Calculated properties

crystal & case & theory & remark & wave number (harmonic) [cm-1] \\
\hline
α-cristobalite SiO2(101) with 4.9 single silanols per nm² & loss peak (mostly the umbrella of CH3 bonded to Si) in the infrared difference spectrum (after less before, reacting groups only, field normal to the surface, 20 cm-1 line width) of the step O-SiMe3* + AlMe3 → O-AlMe2* + SiMe4 (earlier: SiMe3(NMe2) binds at O-H and loses NMe2 as HNMe2), 1.6 nm² cell & r2SCAN+rVV10 & such values missed their lab check in r2SCAN+rVV10; the product may have lower forms & 1275 \\